Simulation summary

r2SCAN meta-GGA gives Ta₃CoGa₂C in Fd3̄m a tantalum electric field gradient (V_zz) of -28.7 ×10²¹ V/m², a quadrupole asymmetry parameter for tantalum of 0.24, an absolute value of the nuclear quadrupole coupling constant of tantalum of 2201 MHz, a position of the highest-frequency peak in the tantalum NQR spectrum of 469 MHz, a cobalt electric field gradient (V_zz) of -4.88 ×10²¹ V/m² and a quadrupole asymmetry parameter for cobalt of 0.02. r2SCAN meta-GGA gives PdPtSn₄ in P4/mmm a calculated E_gap of 0.00 eV. r2SCAN meta-GGA gives VW₂Cr in P4/mmm an atomic volume of 14.0 Å3/atom. r2SCAN+rVV10 predicts that Ag₂TeS₃ in Cmc2₁ has a ΔE_f of -0.03 eV atom⁻¹.